We ran WC on Rb₂KVF₆ (rubidium potassium vanadium fluoride) in No. 225 and found that its density of states within about 0.2 eV of the Fermi level is 0.754 states/eV per atom, its spin polarisation near the Fermi level is 100 % and its largest spin moment on one atom is 1.814 μB.

When Sr2ZrSnO6 in C2/m is calculated with MACE-MPA-0 (machine-learned potential), the bulk modulus is 145 GPa.

When MgCd₂ZnSe₄ (magnesium cadmium zinc selenide) in No. 82 (-2.4% biaxial strain in the (001) plane) is calculated with PBE, the hole mass (harmonic mean over directions) is 0.265 m_e, the energy relative to the unstrained cell is 5.622 meV/atom and the mean in-plane stress, positive in tension is -1.300 GPa.

When TiMoH (titanium molybdenum hydride) in No. 8 (-1% uniaxial strain along [001]) is calculated with PBEsol, the density of states within about 0.2 eV of the Fermi level is 0.727 states/eV per atom, the mean Fermi velocity is 3.552 10⁵ m/s, the energy relative to the unstrained cell is 0.615 meV/atom and the uniaxial stress, positive in tension is -1.699 GPa.

We ran AM05 on CsPbBr₂Cl in No. 123 (-1% biaxial strain in the (110) plane) and found that its energy relative to the unstrained cell is 0.969 meV/atom and its mean in-plane stress, positive in tension is -0.400 GPa.

When CoCu in P-6m2 is calculated with EAM (force field), the shear modulus (Hill average) is 61.03 GPa, the Young's modulus (Hill average) is 160.0 GPa, the elastic constant C11 is 236.5 GPa, the elastic constant C12 is 120.6 GPa, the elastic constant C13 is 71.97 GPa and the elastic constant C33 is 267.9 GPa.

We ran LDA on Nb₂MnB₂ (niobium manganese boride) in No. 127 (no spin) and found that its calculated band gap is 0.00 eV.

When TaSiC₂ in No. 160 is calculated with LDA, the calculated band gap is 0.00 eV.